1. β-Si$_3$N$_4$(0001) functionalized with NH$_2$ at 6.0/nm² and NH at 6.0/nm², gain peak (mostly the C-C stretch of CH bonded to two C and Ru) in the infrared difference spectrum (after less before, reacting groups only, field normal to the surface, 20 cm-1 line width) of the step N-H* + RuCp2 → N-Ru(C5H5)* + CpH, 1.5 nm² per periodic cell: r2SCAN+rVV10 (remark: not checked against measurements; the product may have lower forms) IR band strength gained per cell, quoted for a single line with the same peak height 9.6 km/mol
2. otherwise H-covered Si(001)-2×1, gain peak (mostly the symmetric Si-H stretch of SiH3 bonded to Ge) in the infrared difference spectrum (after less before, reacting groups only, field normal to the surface, 20 cm-1 line width) of the step SiH4(g) → SiH3* + H* (at the two atoms of one dimer (bare Si and bare Ge)), 2.4 nm² cell: r2SCAN+rVV10 (remark: not checked against measurements; the product may have lower forms) IR band strength gained per cell, quoted for a single line with the same peak height 26 km/mol
3. α-cristobalite SiO2(101) with 4.9 single silanols per nm², gain peak (mostly the O-H stretch of OH bonded to Si) in the infrared difference spectrum (after less before, reacting groups only, field normal to the surface, 20 cm-1 line width) of the step O-SiMe3* + AlCl3 → O-AlCl2* + SiMe3Cl (earlier: SiMe3(NMe2) binds at O-H and loses NMe2 as HNMe2), 1.6 nm² cell: r2SCAN+rVV10 (remark: not checked against measurements; the product may have lower forms) IR band strength gained per cell, quoted for a single line with the same peak height 5.8 km/mol